First-principles data

non-crystalline InGaZnO<sub>4</sub>, O atom (bonded to 2 In, 1 Ga and 1 Zn; to 1 In, 1 Ga and 1 Zn without the defect; 3.55 Å from the defect) at an O vacancy (charge +2; the missing O was bonded to 1 Ga and 2 Zn; nearest metals Zn at 2.0 Å, Zn at 2.0 Å, Ga at 2.6 Å, Ga at 2.9 Å and In at 3.7 Å) / LAK on r2SCAN geometries (remark: such values missed their lab check; a learned potential made the glass; includes a lasting rearrangement of the glass) / quadrupole coupling C_Q of ¹⁷O -1.85 MHz